Simulation summary

Crystal; Theory; Remark; Energy to replace one copper atom with germanium using the elemental solids as reservoirs [eV]
Ge in place of one Cu atom 3.7 Å below the Cu(110) surface; r2SCAN+rVV10 on rescaled rev-vdW-DF2 geometries; the same calculation in rev-vdW-DF2 missed its lab check on pure metals; 0.03